- rock salt YO: r2SCAN net magnetization 0.00 Bohr magnetons per atom
- Ni10Si2AsO16 (space group R-3m): r2SCAN (remark: the magnetic order is undecided) net magnetization 0.26 Bohr magnetons per atom